## amorphous SiO2 with 4.1 OH per nm², band of the Si-O stretch of OH bonded to Si (2 modes per cell) at the reacting site after the step O-H* + Si(nPr)(OMe)3 → O-Si(nPr)(OMe)2* + MeOH, 1.5 nm² cell
r2SCAN+rVV10 results
remark: such values missed their lab check in r2SCAN+rVV10; one small patch, and a learned potential made the glass; the product may have lower forms; less sure, as it couples to atoms that were held
harmonic wavenumber (intensity-weighted mean): 963 cm-1
harmonic wavenumber with D in place of H: 968 cm-1

## hydroxylated m-HfO2(-111) (2.3 terminal OH and 2.3 μ-OH per nm²), band of the C-H stretch of CH2 bonded to Al and C (the lower in wavenumber of 2 such; one mode per cell) at the reacting site after the step O-H* + AlEt3 → O-AlEt2* + C2H6, 1.3 nm² supercell
PBEsol results
remark: such values missed their lab check in r2SCAN+rVV10; the product may have lower forms
harmonic wavenumber: 2854 cm-1